When the metal atom (of those within 4 Å) whose 1s level changes most at interstitial H (charge +1) in amorphous In-Ga-Zn oxide (In:Ga:Zn = 1:4:1) is calculated with LAK ΔSCF on r²SCAN geometries (remark: not checked against measurements; a learned potential made the glass; some sites include a lasting rearrangement of the glass), the scatter (1σ) of the core-level Ga 2p binding-energy shift (over 24 sites where that is Ga) is 0.23 eV and the scatter (1σ) of the core-level Zn 2p binding-energy shift (over 5 sites where that is Zn) is 0.52 eV.
When a metal with a share of the trapped electrons at an O vacancy holding one H (charge -1; with two electrons trapped on metals) in amorphous In-Ga-Zn-O (In:Ga:Zn = 1:1:2) is calculated with r²SCAN ΔSCF (remark: not checked against measurements; a learned potential made the glass; some sites may ionize in a larger cell; some sites include a lasting rearrangement of the glass; most sites are probably less stable than at charge +1), the scatter (1σ) of the core-level Ga 2p binding-energy shift (over 12 sites where that is Ga) is 0.24 eV and the scatter (1σ) of the core-level In 3d binding-energy shift (over 23 sites where that is In) is 0.25 eV.